Computed values

Task: estimate the DFT (r2SCAN) result for PtTc deposited on amorphous SiO2 (remark: a learned potential made the glass).
Answer: effective work function 4.881 eV, work function of the parted electrode 4.848 eV and unrelaxed work of separation 0.937 J/m²

Task: estimate the r²SCAN+rVV10 result for P63/mmc Ti2AlC(0001) on P63/mmc GaSe(0001).
Answer: shortest distance across 2.40 Å and interface dipole -0.21 eV

Task: estimate the r²SCAN+rVV10 with HSE06 band edges result for rhombohedral LaAlO3(01-12)/orthorhombic SrCO3(101).
Answer: valence offset (film less substrate) 1.46 eV and conduction offset (film less substrate) 0.30 eV

Q: What does r²SCAN+rVV10 give for rhombohedral KNdTe2(10-14) on top of 4H SiC(10-10)?
A: The work of separation is 1.17 J/m², the shortest distance across is 2.57 Å and the interface dipole is -0.47 eV.

Task: estimate the r²SCAN+rVV10 with HSE06 band edges result for B3 AlSb(111)B/hexagonal MgTe(10-10).
Answer: valence offset (film less substrate) 1.44 eV and conduction offset (film less substrate) -0.11 eV

Task: estimate the r²SCAN+rVV10 result for cubic RuAl(100) on top of cubic GaN(100) (remark: this method failed a lab check: work of separation).
Answer: work of separation 5.16 J/m²

Q: What does r²SCAN+rVV10 give for Fd-3m YNi2(100) on I4/mmm WSi2(001)?
A: The work of separation is 4.09 J/m², the shortest distance across is 2.18 Å and the contact potential is -1.80 eV.

Task: estimate the r²SCAN+rVV10 result for L12-ordered CuAu3(100) on top of body-centered cubic K(100).
Answer: work of separation 1.54 J/m², shortest distance across 3.04 Å and contact potential 2.75 eV

Q: What does r²SCAN+rVV10 with HSE06 band edges give for cubic SiGe(110)/cubic Si(110), coincidence cell 2 (remark: this method missed its lab check)?
A: The valence offset (film less substrate) is 0.42 eV and the conduction offset (film less substrate) is 0.32 eV.
When the interface of Si with Si0.5Ge0.5 is measured, the valence band offset is 240 meV, or 0.24 eV (Si0.5Ge0.5's edge is the higher, film, strained, on Si0.75Ge0.25 buffer, error 60 meV, in situ x-ray photoemission) and the conduction band offset is 165 meV, or 0.165 eV (Si0.5Ge0.5's edge is the higher, film, strain-symmetrized pseudomorphic superlattice, approximate, temperature-dependent I-V transport).

Task: estimate the r²SCAN+rVV10 with dielectric-dependent hybrid r²SCAN band edges result for cubic InSb(110)/tetragonal InGaSb2(112) [zincblende (110)], coincidence cell 2 (remark: not checked against measurements).
Answer: valence offset (film less substrate) -0.08 eV and conduction offset (film less substrate) -0.06 eV

Q: What does r²SCAN+rVV10 give for Fm-3m ScS(100) on I41/amd Mg2NF(001)?
A: The shortest distance across is 2.34 Å and the interface dipole is 0.48 eV.

Q: What does dielectric-dependent PBE0 give for the SiGe–amorphous Ga0.6Y0.4O1.5 interface (remark: a learned potential made the glass; this method failed its lab check)?
A: The calculated insulator gap is 5.309 eV.

Q: What does r²SCAN+rVV10 with HSE06 band edges give for cubic CaO(100)/γ-Ca2GeO4(100)?
A: The valence offset (film less substrate) is 1.05 eV and the conduction offset (film less substrate) is 0.91 eV.

Q: What does r²SCAN with HSE06 band edges give for Cr3Si/Si(100), with interfacial La (remark: this method failed its lab check)?
A: The electron barrier is 0.38 eV and the hole barrier is 0.74 eV.

Task: estimate the a dielectric-dependent hybrid+SOC result for the interface of Sr0.5Pb0.5Sn0.5Ti0.5O3 with BaSn0.75Ge0.25O3, strained to KNbO3 (001) (remark: this method failed a lab check: barrier for electrons).
Answer: electron barrier from the first layer into the second -1.867 eV

Task: estimate the DFT (r2SCAN) result for NbTi deposited on amorphous Al2O3 (remark: a learned potential made the glass; this method failed a lab check: effective work function on HfO₂).
Answer: effective work function 3.857 eV

Task: estimate the r²SCAN+rVV10 result for NiAl(110) on a LiF(001) (rock salt type) substrate.
Answer: spacing 2.30 Å

Q: What does r²SCAN+rVV10 give for B1 ErAs(100) on top of SiC(110) [F-43m] (remark: this method failed a lab check: work of separation)?
A: The work of separation is 1.30 J/m².

Q: What does r²SCAN+rVV10 give for cubic MgAl2O4(100) on top of tetragonal TiAl(110) (remark: an idealized interface; this method failed its lab check)?
A: The inverse interface capacitance with frozen ions is 0.7 m²/F and the added equivalent oxide thickness with frozen ions is 0.2 Å.

Q: What does r²SCAN with HSE06 band edges give for largely disordered Zr3Pt deposited on amorphous Al2O3, with 4.5 interfacial O atoms per nm² (remark: a learned potential made the glass; doubtful)?
A: The hole barrier is 5.012 eV.

Q: What does r²SCAN with HSE06 band edges give for Os/CdTe(110) (remark: this method failed a lab check: a barrier's change between two contacts on one III–V crystal; this method failed a lab check: a barrier's change between two nitrides or other such compounds on Si or Ge)?
A: The electron barrier is 0.20 eV and the hole barrier is 1.05 eV.

Q: What does r²SCAN+rVV10 give for tetragonal LaOCl(001) on top of cubic Fe(100) (remark: this method missed its lab check)?
A: The static permittivity of the film's bulk crystal along the normal is 10.5 and the electronic permittivity of the film's bulk crystal along the normal is 3.95.

Q: What does r²SCAN with hybrid band edges give for amorphous Sc0.7Si0.3O1N0.43 on GaN (remark: a learned potential made the glass; this method failed a lab check: barrier for electrons)?
A: The electron barrier is 1.73 eV.

Q: What does r²SCAN+rVV10 give for Sn(100) on a Ni2B(112) (CuAl2 type) substrate?
A: The work of separation is 2.49 J/m², the work of adhesion (at most twice the metal's surface energy) is 1.19 J/m², the contact angle is 0 degrees and the spacing is 1.62 Å.